Simulation summary

Ga₂AlSb₃ (space group Imm2, No. 44) / PBE+D3(BJ) (remark: without LO-TO splitting) / highest zone-center phonon: 318 cm-1
Fe₂CoNi₅ (space group Pmmm, No. 47) / rev-vdW-DF2 / magnetic moment: 1.28 μB/atom